amorphous SiO2 with 4.1 OH per nm², carrying the product of O-H* + MoCp2H2 → O-MoH(C5H5)2* + H2, reaction MoH(C5H5)2* + H2 → MoH2(C5H5)* + CpH, surface cell area 1.45 nm², p = 10 Pa by transition-state theory on r2SCAN+rVV10 (remark: not checked against measurements; from a constrained structure, not a true saddle; one patch of a glass that a learned potential made; the precursor's own reaction is doubtful; the slab has a lower form; with estimated vibrations) -> kB T² d ln k/dT for the reaction from the adsorbed state at 250 °C 1.87 eV, log10 of the frequency factor for reaction of the adsorbed molecule in s⁻¹ at 250 °C 11.5, log10 of the rate constant from the adsorbed state in s⁻¹ at 250 °C -6.5, base-10 logarithm of the reactive sticking coefficient, 250 °C -19.2
cubic NbC [Fm-3m, #225], hydrogen interstitial defect, lowest-energy site, H coordinated by 1 C, relative to gas-phase H2 by PBEsol on rescaled r2SCAN geometries (remark: not checked against measurements; the defect's cell may have distorted, which slightly raises its energy) -> dissolution energy neglecting zero-point vibrations 1.90 eV, heat of solution with the ZPE correction calculated in r2SCAN 2.05 eV
gas-phase reaction BiCl3 → BiCl2 + Cl by ωB97M-V//PBE0-D3(BJ) (remark: not checked against measurements) -> bond dissociation enthalpy at 298 K 295.3 kJ/mol, ΔGr at 298 K and 1 bar 255 kJ/mol, ΔGr at 500 K and 1 bar 227 kJ/mol, ΔGr at 700 K and 1 bar 199 kJ/mol
gas-phase reaction HfCl4 + Si(NH2)3 → HfCl3 + SiCl(NH2)3, second reactant: a molecular model of a K centre, which is a threefold Si with an unpaired electron; surface modeled: silicon nitride by PW6B95-D3(BJ)//ωB97X-D3(BJ) (remark: not checked against measurements; the pair has a much lower bound form, so the molecule may stay on the site instead; strong spin-orbit coupling is left out) -> ΔrH(298 K) 3.8 kJ/mol